Na3LiS4 (C222) was studied in MACE-MPA-0 (machine-learned potential), where its modulus of rigidity (Hill average) equals 8.72 GPa, its aggregate Young's modulus Y (VRH) equals 23.70 GPa, its maximum zone-centre vibrational frequency of the computational cell equals 479.7 cm^-1, its ΔE_mix vs. I4/mmm LiS and I4/mmm NaS equals 14.23 meV per atom, its polycrystalline Poisson's ratio ν (Hill average) equals 0.358 and its polycrystalline P-wave velocity equals 4.979 km s⁻¹.